DFT results

compound, functional, remark, result
cubic Mg₂Sn(111)/monoclinic Nb₂O₅(100) junction, r2SCAN+rVV10, -, work per unit area to separate the interface into two free surfaces 0.97 J m-2; minimum atom–atom distance between film and substrate 2.01 Å; interfacial dipole energy -1.26 eV
ML arsenene in contact with PdTe₂, r2SCAN+rVV10, -, unrelaxed W_sep 0.251 J m-2; interface distance d 3.423 Å; work function Φ of the contact 4.812 eV; vacuum level (VL) shift due to the added sheet -0.233 eV
SnSe on BiBrTe, r2SCAN+rVV10 with HSE06 band edges, this method failed a lab check: barrier for holes, valence-band offset (BiBrTe minus SnSe) -1.204 eV
tetragonal SrGa₄(101)/hexagonal MnBi(10-10) junction, r2SCAN+rVV10, -, work per unit area to separate the interface into two free surfaces 1.39 J m-2; minimum atom–atom distance between film and substrate 2.69 Å; Φ(SrGa₄) − Φ(MnBi) -0.16 eV
tetragonal YSi₂(001)/stannite Ag₂ZnSnS₄(001) junction, r2SCAN+rVV10, this method failed a lab check: work of separation, work per unit area to separate the interface into two free surfaces 1.08 J m-2
"largely disordered Mo₃Ca/a-ZrO₂ interface, with 7 O/nm² at the interface", DFT (r2SCAN), a learned potential made the glass, "Φ_m,vac (separated metal slab) 3.230 eV"
MoIr3 on Ge(111), r2SCAN with HSE06 band edges, this method failed its lab check, E_c − E_F at the interface 0.57 eV; E_F − E_v at the interface 0.08 eV
Sc3CoC4 on 6H-SiC(000-1), DFT (r2SCAN), -, energy per unit interface area 1.52 J m-2